Computed values

Q: What does HSE06 on r2SCAN+rVV10 geometries give for a 3-layer stack of MoS2 in AbA BcB CbC stacking (sites lettered from the bottom, anions in capitals) (remark: not checked against measurements)?
A: The absolute Γ-point VBM position (referenced to the vacuum above) is -5.847 eV, the projected weight of the highest-energy valence band state on layer 1 from the bottom is 20 %, the projected weight of the highest-energy valence band state on layer 2 from the bottom is 59 %, the projected weight of the highest-energy valence band state on layer 3 from the bottom is 21 %, the E_C(K) − E_vac,top is -4.267 eV and the proportion of the conduction-band-edge state localised in layer 1 from the bottom is 100 %.

Q: What does LDA give for bilayer H-MoSTe (top, Te-Mo-S upward)/MoSe2 (bottom) with stacking order AbA CbC (site order bottom to top, uppercase = anion, coherently strained layers) (remark: not checked against measurements)?
A: The valence band maximum with respect to the top-surface vacuum level is -6.191 eV and the conduction band edge with respect to the vacuum level above the slab is -5.279 eV.

Task: estimate the LDA result for an antiparallel CdBr2/InSe heterobilayer with AbbA CbA stacking (CdBr2 on top) (site order bottom to top, uppercase = anion, coherently strained layers) (remark: not checked against measurements).
Answer: valence band maximum with respect to the top-surface vacuum level -6.047 eV and conduction band edge with respect to the vacuum level above the slab -4.468 eV

Task: estimate the LDA result for a WSSe/WSe2 heterobilayer with AbA BaB stacking (WSSe on top, Se-W-S from bottom to top) (site order bottom to top, uppercase = anion, coherently strained layers) (remark: not checked against measurements).
Answer: valence band maximum with respect to the top-surface vacuum level -5.859 eV and conduction band edge with respect to the vacuum level above the slab -4.598 eV

Task: estimate the rev-vdW-DF2 with spin-orbit coupling result for a 1T-PtSe2 bilayer in the AA (AbC AbC) configuration (atomic planes listed from the bottom, A/B/C for anions and a/b/c for cations) (remark: not checked against measurements).
Answer: E_VBM relative to the top-surface vacuum level, at k = Γ + 0.21(K − Γ) -5.089 eV, projected weight of the highest-energy valence band state on layer 1 from the bottom 50 %, projected weight of the highest-energy valence band state on layer 2 from the bottom 50 %, conduction band minimum (CBM) relative to the top-side vacuum level, at 0.52 of the way from Γ to M -4.807 eV, proportion of the conduction-band-edge state localised in layer 1 from the bottom 50 % and proportion of the conduction-band-edge state localised in layer 2 from the bottom 50 %

Q: What does r2SCAN+rVV10 give for a 5-layer stack of BN in Ab Bc Ca Bc Ab stacking (atomic planes listed from the bottom, A/B/C for anions and a/b/c for cations) (remark: not checked against measurements)?
A: The K-point valence band edge referenced to the upper vacuum level is -6.094 eV, the projected weight of the highest-energy valence band state on layer 1 from the bottom is 50 %, the projected weight of the highest-energy valence band state on layer 2 from the bottom is 0.00 %, the projected weight of the highest-energy valence band state on layer 3 from the bottom is 0.00 %, the projected weight of the highest-energy valence band state on layer 4 from the bottom is 0.00 % and the projected weight of the highest-energy valence band state on layer 5 from the bottom is 50 %.

Q: What does optB86b-vdW give for 4L-WS2 in the AbA-BcB-CbC-BaB configuration (atomic planes listed from the bottom, A/B/C for anions and a/b/c for cations) (remark: not checked against measurements)?
A: The valence band maximum with respect to the top-surface vacuum level is -5.412 eV and the conduction band edge with respect to the vacuum level above the slab is -4.266 eV.

Q: What does r2SCAN+rVV10 give for a 1T-PtS2 bilayer in the AA (AbC AbC) configuration (atomic planes listed from the bottom, A/B/C for anions and a/b/c for cations) (remark: not checked against measurements)?
A: The E_VBM relative to the top-surface vacuum level, at k = Γ + 0.25(K − Γ) is -6.048 eV, the projected weight of the highest-energy valence band state on layer 1 from the bottom is 50 %, the projected weight of the highest-energy valence band state on layer 2 from the bottom is 50 %, the conduction band minimum (CBM) relative to the top-side vacuum level, at 0.50 of the way from Γ to M is -4.821 eV, the proportion of the conduction-band-edge state localised in layer 1 from the bottom is 50 % and the proportion of the conduction-band-edge state localised in layer 2 from the bottom is 50 %.